| crystal | space group | system | theory | remark | result |
|---|---|---|---|---|---|
| a-InZnO (In:Zn = 1:2) | - | O atom (of a hydroxyl; neighbours In at 2.12 Å (which has 6 O), In at 2.14 Å (6 O); H at 0.978 Å; 0.98 Å from the defect) at interstitial H (charge +1; as a hydroxyl; nearest metals Zn at 2.3 Å, In at 2.5 Å, In at 2.6 Å, In at 2.8 Å and In at 2.9 Å) | LAK on r2SCAN geometries | such values missed their lab check; a learned potential made the glass; the sign means little, as η is near 1 | C_Q(¹⁷O) -5.30 MHz; EFG tensor asymmetry 0.94 |
| C2H2/Si-terminated NiSi2(111) with an O precoverage of 7.8 nm⁻² | - | 1.15 nm² of surface per periodic cell | rev-vdW-DF2 | the surface itself rearranges; the layer rearranges into a lower form than its reference; an adsorbed state may be short-lived; the layer has a lower arrangement that the search missed; the search may have missed a lower arrangement of the layer; may include a further rebuilding of the surface | shortest C–Si bond length between adsorbate and surface 1.87 angstrom; shortest C–Ni bond length between adsorbate and surface 2.16 angstrom; C-H bond length of the adsorbed species 1.10 angstrom; d_C–C of the adsorbed species 1.40 angstrom |
| regular Si-Si bond with added 2 H near the interface of SiO2 on relaxed Si0.25Ge0.75(001) | - | 0.7 Å deep in Si0.25Ge0.75, measured from interface 2 | r2SCAN | one site in one model; one charge is only metastable; the passivant doesn't stay bonded at the defect; the defect moves or rebonds away from this site; the same calculation in HSE06 missed its lab check | thermodynamic charge-state transition energy (+2/+1) from the valence band top of Si0.25Ge0.75 -0.47 eV; thermodynamic charge-state transition energy (+1/0) from the valence band top of Si0.25Ge0.75 -2.81 eV |
| cubic dysprosium(III) oxide | - | Ti interstitial defect (Ti_{i}), dopant-favourable growth limit, μ_Ti − μ_Ti(elemental) = 0 eV | r2SCAN with HSE06 band edges | a lower state may be missing; the guest's 4f shell is frozen; not checked against measurements | E_f(q = +2, EF = E_VBM) -5.28 eV; E_f(q = +1, EF = E_VBM) -1.27 eV; E_f(q = 0, EF = E_VBM) 3.96 eV; E_f(q = -2, EF = E_VBM) 15.42 eV |
| single Nb atom adsorbed on monolayer MoSe2 | - | - | transition-state theory on r2SCAN+rVV10 | this method missed its lab check on barriers | site-to-site jump frequency per path along the easiest direction at 25 °C 1100 s⁻¹; site-to-site jump frequency per path along the easiest direction at 100 °C 110000 s⁻¹; site-to-site jump frequency per path along the easiest direction at 250 °C 1.8e+07 s⁻¹; site-to-site jump frequency per path along the easiest direction at 400 °C 3.2e+08 s⁻¹ |
| a-GaZnO (Ga:Zn = 5:1) | - | O atom (bonded to 2 Ga and 1 Zn; 2.76 Å from the defect) at an O vacancy (charge 0; the missing O was bonded to 3 Ga; nearest metals Ga at 1.5 Å, Ga at 1.6 Å, Ga at 2.2 Å, Ga at 3.1 Å and Zn at 3.5 Å) | HSE06 on r2SCAN geometries | such values missed their lab check; a learned potential made the glass | C_Q(¹⁷O) 5.37 MHz |
| amorphous In-Ga-Zn-O (In:Ga:Zn = 1:3:2) | - | O atom (bonded to 3 Ga; 2.87 Å from the defect) at interstitial H (charge +1; as a hydroxyl; nearest metals Ga at 2.4 Å, In at 2.6 Å, Ga at 2.7 Å, Zn at 2.9 Å and Ga at 3.2 Å) | HSE06 on r2SCAN geometries | such values missed their lab check; a learned potential made the glass | C_Q(¹⁷O) 5.82 MHz |
| tetragonal (P42/nmc) Hf0.5Zr0.5O2 with Ba on 3.12% of the cation sites and Ta on 6.25% of the cation sites | - | stress-free, one quasi-random Zr15Hf14Ta2BaO64 cell | LDA | not checked against measurements; the tetragonal cell is distorted, and is tetragonal only on average | computed energy gap (counting any defect levels) 3.6 eV |
| polar orthorhombic hafnium dioxide | Pca21 | H interstitial defect neighboring Sr at the Hf position (H_{i}–Sr_{Hf}), most stable geometry for each charge state | HSE06 | not checked against measurements | defect relaxation volume in charge state -3 at EF = E_VBM 17.3 Å3; relaxation volume for q = -3, EF at the CBM 13.0 Å3; linear strain dependence of the formation energy under in-plane biaxial tension on (001), defect charge -3, Fermi level pinned at the valence band edge -224 meV/%; ∂E_form/∂ε for [100] uniaxial loading with free lateral relaxation, tensile strain positive, charge -3, Fermi energy at the VBM -21 meV/% |
| amorphous hydrogenated silicon carbonitride (a-SiCN:H) containing 21 at.% hydrogen (Si46N32C26H28 model) | - | reaction Si-H + H2 → Si-H + H2 of one molecule with one Si-H bond, lowest of all such bonds tested | PBE0-D3(BJ) on r2SCAN+rVV10 geometries | the same calculation in r2SCAN+rVV10 missed its lab check on reaction energies; the glass is a bond-switching model; this glass's gap and easiest reactions may be those of defects; an exchange, so it measures only a rearrangement of the glass | energy change on reaction (starting from the free gas and the empty glass, by-product lost to the gas phase, negative if energetically favoured) 0.00 eV |
| single interstitial Mn atom in a-Si2N2O | - | in charge state 0, mean value across supercells | r2SCAN | a learned potential made the glass; charge or spin leaves the guest in some cells; an electronic state is unsure | Bader net charge qB of Mn at the top of the migration barrier 1.18 e; total magnetisation at the diffusion saddle point 5 μ_B; d_min(Mn–X), X = any atom, migration saddle point 2.12 angstrom; transition-state strain energy of the glass matrix for migration 3.74 eV |
| the aqueous cleavage of the Si-Ge bond of Si(GeH3)(SiH3)(OH)-GeH3 (a cluster model of SiGe) by HF2⁻ | - | 3 further explicit waters, etchant at 1 mol/L, associative path | LC-ωPBE-D3(BJ)/SMD//B3LYP-D4 | this method missed its lab check; the change with temperature is unreliable; ωB97M-V's barriers for Ge and SiGe are far above those from measured etch rates | log10 k (Eyring, per bond, k in s⁻¹, 80 °C, 1 M etchant) -0.8 |
| zincblende aluminium antimonide | - | K at the Al position (K_{Al}) | DD-RSH-CAM | - | ZPL of the conduction-band-to-defect transition (initial charge state -1) 0.79 eV; Franck–Condon shift for electron capture at charge -1 0.42 eV; average phonon energy for electron capture in charge state -1 17 meV; configuration-coordinate crossing-point barrier for electron capture by the -1 charge state 0.08 eV; vertical emission energy for radiative electron capture by the -1 state 0.37 eV; FWHM at 300 K of the luminescence from electron capture by a centre of charge -1 0.35 eV |
| protonolysis reaction B(CH3)(OH)2(g) + H2O(g) → B(OH)3(g) + CH4(g) | - | - | ωB97X-D3(BJ) | - | entropy of activation at 298 K and 1 bar (singlet pathway, from separated reactants) -150.6 J/(mol K); ZPVE term in the enthalpy barrier for the singlet channel with respect to infinitely separated reactants -3.0 kJ/mol |
| P at a Ru site of the [-111] Σ7 (321) symmetric tilt grain boundary in RuAl with the CsCl structure | - | one solute per 1.00 nm² of GB, occupying the Ru site that is most compressed | r2SCAN | not checked against measurements | segregation energy from substitutional solution in the RuAl bulk (negative when the solute is bound) -1.36 eV |
| a 2-atom Zn cluster on α-cristobalite SiO2(101) with 4.9 F per nm² | - | lowest form found, unreacted with the surface | HSE06+D3(BJ)//r2SCAN+rVV10 | the same calculation in r2SCAN+rVV10 missed its lab check | energy gain per atom on clustering of isolated adatoms (positive if clustering is favorable) 0.02 eV; reaction energy for cluster(N) → cluster(N−1) + isolated adatom, all adsorbed 0.04 eV; Eb/n relative to isolated gas-phase atoms (positive = bound) 0.26 eV |
| a-GaZnO (Ga:Zn = 2:1) | - | Zn atom (neighbours O at 1.86, 1.88 and 1.91 Å; nearest metal Ga at 3.10 Å; 2.3 Å from the defect) at an O vacancy (charge +1; the missing O was bonded to 2 Ga and 1 Zn; nearest metals Ga at 1.7 Å, Zn at 2.3 Å, Ga at 3.1 Å, Ga at 3.3 Å and Ga at 3.4 Å) | HSE06 on r2SCAN geometries | a learned potential made the glass; it may ionize in a larger cell; this form is never the stable one in HSE06 | site-projected s spin magnetisation (PAW sphere) 0.003 electrons; spin-up minus spin-down p occupancy of the atom's PAW sphere 0.005 electrons; d spin density integrated over the atom's PAW sphere 0.005 electrons |
| 4-atom iron nucleus on the clean GaN(10-10) surface | - | most stable isomer not lying flat on the surface | r2SCAN+rVV10 | - | shortest Fe-Fe distance in the cluster 2.32 angstrom; shortest bond length to surface N 1.96 angstrom; Q_Bader of the cluster 0.96 e; total Hirshfeld spin moment of the cluster 13.5 μ_B; binding energy of the cluster to the surface, relative to the free cluster in the same frozen geometry (positive if bound) 5.77 eV |
| pristine (110) surface of rutile SnO2 | - | ordered monolayer of the carboxylic acid C19H38O2 (R-COOH → RCOO* + H*, R = octadecyl, H* on a surface anion), grafting density 3.11 molecules/nm², 2 per simulation cell | rev-vdW-DF2 | not checked against measurements; sensitive to the slab's thickness | grafting energy per molecule from the vapour onto the ungrafted surface (favourable when negative) -3.76 eV; ΔE_rxn per unit area (vs uncoated surface + gas, negative if exothermic) -11.7 eV/nm² |
| low-density non-crystalline InGaZnO4 (mass density 5.24 g/cm³) | - | Ga atom (bonded to 4 O; 2.79 Å from the defect) at an O vacancy with one H 2.5 Å away (charge -1; as H on metal; the missing O was bonded to 2 In and 2 Zn; the metals nearest to the vacant site are In at 1.7 Å, Zn at 1.8 Å, In at 2.1 Å, Zn at 2.3 Å and Ga at 3.4 Å) | r2SCAN | not checked against measurements; a learned potential made the glass; it may ionize in a larger cell; metals trap two of the electrons, and in HSE06 such forms are almost never as stable as charge +1; without the cell's charged background, about 0.2 eV higher per unit of positive charge; with the core hole its sign may differ | Ga 1s BE shift (initial state only) vs. mean Ga BE of the defect-free film -0.09 eV; initial-state chemical shift of the Ga 1s XPS binding energy from the same atom's defect-free value -0.15 eV |
| shorted MFM stack of RuAl(110)/o-Hf0.5Zr0.5O2(001) (Pca21)/RuAl(110) | - | 8 cation planes thick, ordered alloy, CsCl-type RuAl strained to fit the film, abrupt single-domain model, polarization counted from cubic fluorite, with 1/2 O removed and 1/2 N added for each outermost cation at its top interface, polarized toward the top interface | TASK on r2SCAN+rVV10 geometries | the same calculation in HSE06 missed its lab check | n-type SBH (polarization away from the interface) 1.97 eV; electron barrier Φe at the interface with positive bound polarization charge 2.02 eV; Schottky barrier for holes ΦBp (P away from the contact) 3.37 eV; φBp at the interface where P points from the film into the electrode 3.32 eV |
| polar Pca2₁ phase of HfO2 with 6.25 cat.% K and compensating vacancies on 4.69% of O sites | - | zero stress, one Hf30K2O61 special quasirandom structure (SQS) | PBEsol | not checked against measurements; the polar phase is strongly distorted | computed energy gap (counting any defect levels) 3.8 eV |
| Al2O3/GaN(0001) with N_O near the interface | - | interface 1, GaN (0001) (Ga face)/amorphous Al2O3, d = 4.7 Å into the Al2O3, site bonded to 3 Al atoms | TASK | one site in one model; the same calculation in HSE06 missed its lab check | U_eff (q = 0) 0.88 eV |
| Si(100)-(2×1), with one F on each dimer atom | - | etch step (*Si)2(*SiF)SiF → the surface without it + SiF2(g) (SiF2 leaving, with its neighbour's F; biaxially strained by -2%), 1.14 nm² cell | r2SCAN+rVV10 | the saddle covers only part of the step; so low a frequency is only rough | TS imaginary frequency (lower bound) 186 1/cm |